First-principles data

We ran r²SCAN on Sr2CuZn7 (P-4m2) and found that its resistivity–mean free path product along the worst axis is 18.7 ×10⁻¹⁶ Ω m².
When orthorhombic ordered VW1.5Mo1.5 (Immm) is calculated with r²SCAN, the resistivity–mean free path product along the worst axis is 11.6 ×10⁻¹⁶ Ω m².
We ran r²SCAN on ZrPd6Sn (P4/mmm) and found that its resistivity–mean free path product along the worst axis is 28.8 ×10⁻¹⁶ Ω m².
When tetragonal As2LaNi (I-4m2) is calculated with r²SCAN, the resistivity–mean free path product along the worst axis is 18.0 ×10⁻¹⁶ Ω m².
We ran r²SCAN on Mg3NiPt2 (Cmmm) and found that its resistivity–mean free path product along the worst axis is 15.4 ×10⁻¹⁶ Ω m².
We ran r²SCAN on orthorhombic Mg5PdRh2 (Pbam) and found that its resistivity–mean free path product along the worst axis is 19.1 ×10⁻¹⁶ Ω m².
We ran r2SCAN+rVV10 on trigonal InS2Zr (P3m1) and found that its resistivity–mean free path product along the worst axis is 80.8 ×10⁻¹⁶ Ω m².
We ran r²SCAN on orthorhombic CHoRu2Si (Cmcm) and found that its resistivity–mean free path product along the worst axis is 22.5 ×10⁻¹⁶ Ω m².
When monoclinic La3Mg7Pd4 (C2/m) is calculated with r²SCAN, the resistivity–mean free path product along the worst axis is 34.0 ×10⁻¹⁶ Ω m².
When monoclinic Ba6Br3PTe2 (C2/m) is calculated with r2SCAN+rVV10, the resistivity–mean free path product along the worst axis is 38.7 ×10⁻¹⁶ Ω m².
We ran r²SCAN on monoclinic Al3ZnZr3 (C2/m) and found that its resistivity–mean free path product along the worst axis is 37.6 ×10⁻¹⁶ Ω m².
When orthorhombic AgRh5Y6 (Immm) is calculated with r²SCAN, the resistivity–mean free path product along the worst axis is 19.1 ×10⁻¹⁶ Ω m².
When LaMgCu17 (R3m) is calculated with r²SCAN, the resistivity–mean free path product along the worst axis is 17.0 ×10⁻¹⁶ Ω m².
We ran r²SCAN on triclinic Ga4MgSn (P-1) and found that its resistivity–mean free path product along the worst axis is 21.5 ×10⁻¹⁶ Ω m².
We ran r²SCAN on Ta4NbW4 (I4/mmm) and found that its resistivity–mean free path product along the worst axis is 8.71 ×10⁻¹⁶ Ω m².
We ran r²SCAN on monoclinic Al11CoLa (C2/m) and found that its resistivity–mean free path product along the worst axis is 18.2 ×10⁻¹⁶ Ω m².
When orthorhombic silver fluoride (Pmmn) is calculated with r²SCAN, the resistivity–mean free path product along the worst axis is 545 ×10⁻¹⁶ Ω m².
We ran r²SCAN on orthorhombic Nb13Pt3 (Amm2) and found that its resistivity–mean free path product along the worst axis is 15.2 ×10⁻¹⁶ Ω m².
We ran r²SCAN on tetragonal Cr2W3 (P4/mmm) and found that its resistivity–mean free path product along the worst axis is 14.1 ×10⁻¹⁶ Ω m² and its spin polarization of the current is -32 %.
We ran r²SCAN on tetragonal Ni9Ti2Zn (P4/mmm) and found that its resistivity–mean free path product along the worst axis is 37.4 ×10⁻¹⁶ Ω m² and its spin polarization of the current is -2 %.
When orthorhombic NbRu6Ti5 (Immm) is calculated with r²SCAN, the resistivity–mean free path product along the worst axis is 19.4 ×10⁻¹⁶ Ω m².
We ran r²SCAN on monoclinic Cu2Ga3Hf2 (C2/m) and found that its resistivity–mean free path product along the worst axis is 21.0 ×10⁻¹⁶ Ω m².
When monoclinic CoFe3P4 (Pm) is calculated with r²SCAN, the resistivity–mean free path product along the worst axis is 44.7 ×10⁻¹⁶ Ω m² and the spin polarization of the current is 2 %.
When tetragonal Ni6Pd2Pt (P42/mnm) is calculated with r²SCAN, the resistivity–mean free path product along the worst axis is 9.78 ×10⁻¹⁶ Ω m² and the spin polarization of the current is 57 %.
When tetragonal Ga2Li4PdRu (P-4m2) is calculated with r²SCAN, the resistivity–mean free path product along the worst axis is 16.9 ×10⁻¹⁶ Ω m².
We ran r²SCAN on V6CrMn2 (C2/m) and found that its resistivity–mean free path product along the worst axis is 19.2 ×10⁻¹⁶ Ω m².
We ran r²SCAN on orthorhombic Co4Ge4Sc2Zr (Immm) and found that its resistivity–mean free path product along the worst axis is 40.4 ×10⁻¹⁶ Ω m².
When ZnGa (Cmcm) is calculated with r²SCAN, the resistivity–mean free path product along the worst axis is 10.3 ×10⁻¹⁶ Ω m².
We ran r²SCAN on tetragonal Mg5Sc4Zr4 (I4/m) and found that its resistivity–mean free path product along the worst axis is 30.9 ×10⁻¹⁶ Ω m² and its spin polarization of the current is 2 %.
When tetragonal Au3CuGa4Sr2 (P-4m2) is calculated with r²SCAN, the resistivity–mean free path product along the worst axis is 27.5 ×10⁻¹⁶ Ω m².
When orthorhombic Ca5In6Sc (Immm) is calculated with r²SCAN, the resistivity–mean free path product along the worst axis is 22.1 ×10⁻¹⁶ Ω m².
When trigonal Co2Fe3Ti4 (P-3m1) is calculated with r²SCAN, the resistivity–mean free path product along the worst axis is 19.6 ×10⁻¹⁶ Ω m² and the spin polarization of the current is 44 %.